Computed values

Within r2SCAN+rVV10, C4H6AgN3 (I-42d, #122) is found to have a formation enthalpy of -0.04 eV atom⁻¹.

Y$_5$TiAs$_6$ (C2/m, #12) was studied in DFT (r2SCAN), where its formation enthalpy equals -1.62 eV atom⁻¹.

Within DFT (r2SCAN), Ag$_{12}$Au$_6$Al (R-3, #148) is found to have a formation enthalpy of -0.05 eV atom⁻¹.

Ti$_2$Au$_8$Al (Immm, #71) was studied in DFT (r2SCAN), where its formation enthalpy equals -0.30 eV atom⁻¹.

K$_3$GaF$_6$ (tripotassium hexafluorogallate) (R-3, #148) was studied in DFT (r2SCAN), where its formation enthalpy equals -3.06 eV atom⁻¹.

Within DFT (r2SCAN), CaYSn$_6$ (P4/mmm, #123) is found to have a formation enthalpy of -0.39 eV atom⁻¹.

Within DFT (r2SCAN), Y$_3$NiN (Cmcm, #63) is found to have a formation enthalpy of -0.83 eV atom⁻¹.

TiRh$_2$Zn (P4/mmm, #123) was studied in DFT (r2SCAN), where its formation enthalpy equals -0.81 eV atom⁻¹.

Ta2RhIrSn2 (Pm) was studied in DFT (r2SCAN), where its formation enthalpy equals -0.57 eV atom⁻¹.

Within DFT (r2SCAN), Ca$_3$Zn$_2$ (P4$_2$/mnm, #136) is found to have a formation enthalpy of -0.20 eV atom⁻¹.

Within DFT (r2SCAN), VCr$_8$ (I4/mmm, #139) is found to have a formation enthalpy of 0.01 eV atom⁻¹.

Within r2SCAN+U, rutile-type nickel difluoride is found to have a formation enthalpy of -2.31 eV atom⁻¹. Experimentally, it has a formation enthalpy of -158 kcal/mol (298 K).

Within DFT (r2SCAN), La5InSn3 (P63/mcm) is found to have a formation enthalpy of -0.79 eV atom⁻¹.

Within DFT (r2SCAN), Ba2LaInO5 (Cmc21) is found to have a formation enthalpy of -2.77 eV atom⁻¹.

Within DFT (r2SCAN), LiTa$_4$O$_8$ (Cm, #8) is found to have a formation enthalpy of -2.84 eV atom⁻¹.

Within DFT (r2SCAN), La$_2$Au$_3$GaGe$_4$ (P-4m2, #115) is found to have a formation enthalpy of -0.61 eV atom⁻¹.

Within DFT (r2SCAN), TaMnFeGe (F-43m, #216) is found to have a formation enthalpy of -0.08 eV atom⁻¹.

NbRh$_4$In$_3$ (I4/mmm, #139) was studied in DFT (r2SCAN), where its formation enthalpy equals -0.53 eV atom⁻¹.

Within DFT (r2SCAN), La$_2$ScHfAs$_4$ (P2/m, #10) is found to have a formation enthalpy of -1.58 eV atom⁻¹.

Ba2GaTeS5 (Cmc21) was studied in r2SCAN+rVV10, where its formation enthalpy equals -1.33 eV atom⁻¹.

Within DFT (r2SCAN), Mo$_2$Ni$_5$Ir$_2$ (P-1, #2) is found to have a formation enthalpy of -0.07 eV atom⁻¹.

BaAgS5 (C2/c) was studied in r2SCAN+rVV10, where its formation enthalpy equals -0.68 eV atom⁻¹.

HfNi$_2$Pt (P4/mmm, #123) was studied in DFT (r2SCAN), where its formation enthalpy equals -0.74 eV atom⁻¹.

Pd$_6$SnBi (P4/mmm, #123) was studied in DFT (r2SCAN), where its formation enthalpy equals -0.36 eV atom⁻¹.

Within r2SCAN+rVV10, Y$_4$BiPSe$_2$ (P2/m, #10) is found to have a formation enthalpy of -1.78 eV atom⁻¹.

SeS$_2$ (selenium disulphide) (P1, #1) was studied in r2SCAN+rVV10, where its formation enthalpy equals 0.04 eV atom⁻¹.

Ni$_6$IrPd (P4/mmm, #123) was studied in DFT (r2SCAN), where its formation enthalpy equals 0.02 eV atom⁻¹.

RuIr5 (P4/mmm) was studied in DFT (r2SCAN), where its formation enthalpy equals -0.02 eV atom⁻¹.

Within DFT (r2SCAN), Y$_3$CoZn (P-1, #2) is found to have a formation enthalpy of -0.14 eV atom⁻¹.

AgAu$_6$ (R-3, #148) was studied in DFT (r2SCAN), where its formation enthalpy equals -0.01 eV atom⁻¹.

V$_3$Cr$_8$Al (P3m1, #156) was studied in DFT (r2SCAN), where its formation enthalpy equals 0.20 eV atom⁻¹.

K$_6$PdF$_{12}$ (R-3, #148) was studied in DFT (r2SCAN), where its formation enthalpy equals -2.30 eV atom⁻¹.